DFT results

DD-r2SCAN run on monoclinic HfO2 (P21/c), Na on Hf's site, net spin 1 μB at charge 0 and 0 μB at charge -1, in a metastable form at charge 0 finished: ΔQ in the one-dimensional configuration coordinate diagram (0/-1) = 3.33 amu^½ Å, max. atomic displacement, 0/-1 = 0.17 angstrom
HISS run on silicon, complex formed by the O interstitial and a lattice vacancy, N↑ − N↓ equivalent to 0 μB at q = 0 and 1 μB at q = -1 finished: ΔQ in the one-dimensional configuration coordinate diagram (0/-1) = 2.47 amu^½ Å, max. atomic displacement, 0/-1 = 0.22 angstrom